{"compound": "monoclinic SnWO₅ (tin tungsten oxide)", "space_group": "Cm, No. 8", "system": "pressurized to 5 GPa", "method": "DFT (r2SCAN)", "hole mass (harmonic mean over directions) [m_e]": 5.132}
{"compound": "GeBi2Te4", "system": "sheet, -1.6% uniaxial strain in its plane, at right angles to a shortest lattice vector", "method": "PW91", "hole mass (harmonic mean over directions) [m_e]": 0.721}